Calculated properties

[LDA] Bi2InSbTe6 (Cm): N(E) within ~0.4 eV of E_F = 0.183 states/eV per atom
[GGA-PBE] NbSiC2 (P3m1, trigonal): N(E) within ~0.4 eV of E_F = 0.365 states/eV per atom
[GGA-PBEsol] TaNbN2 (P-6m2), neutral Ta-on-Nb antisite, 36-atom cell: N(E) within ~0.4 eV of E_F = 0.087 states/eV per atom
[vdW-DF-cx] W2MoGe2Si4 (Fmm2, orthorhombic), neutral vacant Ge site, 27-atom cell: N(E) within ~0.4 eV of E_F = 0.375 states/eV per atom